Simulation summary

| formula | symmetry | experiment | functional | bulk modulus [GPa] |
|---|---|---|---|---|
| Zn5Pd4Ru | P4/mmm | - | PET-MAD-S 1.6 (machine-learned potential) | 143 |
| Al6IrY | P4/mmm | - | SevenNet-0 (machine-learned potential) | 94 |
| CuBaPTe4 | I-4 | - | r²SCAN | 24 |
| LuLa3O | Pm-3m | - | MACE-MPA-0 (machine-learned potential) | 56 |
| Y3RhZn2 | P4/mmm | - | MACE-MPA-0 (machine-learned potential) | 69 |
| CsGeBiBr6 | P312 | - | PET-OMAD-S (machine-learned potential) | 13 |
| Mn5Ru | Amm2 | - | MACE-MPA-0 (machine-learned potential) | 173 |
| AlGa2As2Sb | P3m1 | - | GGA-PBEsol | 63 |
| Au2Cs4PSb | Amm2 | - | GGA-PBEsol | 17 |
| Sn6CuAu3Ni2 | P-31c | - | MACE-MPA-0 (machine-learned potential) | 82 |
| alpha-cristobalite SiO2 | P41212 | bulk modulus = 11.5 GPa (α-cristobalite (cristobalite I)) | HSE06 | 16 |
| Mg2ZnS2Se | C2 | - | GGA-PBEsol | 72 |
| Sn2TeO5 | P-421c | - | GGA-PBEsol | 21 |
| GaAgPdPt | P4mm | - | PET-OMAD-S (machine-learned potential) | 161 |
| LaSeH | P-6m2 | - | GGA-PBEsol | 79 |
| BaSe2S | P-42_1m | - | MACE-MPA-0 (machine-learned potential) | 29 |